| Compound | System | Theory | Remark | R(Mo-F) in the transition-state geometry, bond broken [Å] | Lower bound on the imaginary frequency of the transition state [1/cm] |
|---|---|---|---|---|---|
| bare Cu(111) | reaction MoF6 → MoF5* + F* (dissociative adsorption), 0.88 nm² cell | r²SCAN+rVV10 | its electronic state is in doubt | 2.67 | 76 |